Calculations on monoclinic AlScO3(010) (space group No. 11) (8.1 Å slab) with HSE yield an ionization potential of 6.34 eV. Calculations on tetragonal MoAl2O6(100) (space group No. 136) (9.0 Å slab) with MS1 yield an ionization potential of 7.43 eV.